NaVWO6 (Cm) by HSE06 => theoretical band gap E_g 4.49 eV
MgNiF6 (R-3) by HSE06 => theoretical band gap E_g 4.17 eV
AlKAsH (P3m1) by r2SCAN => theoretical band gap E_g 2.67 eV
SrSiF6 (R-3) by r2SCAN => theoretical band gap E_g 8.50 eV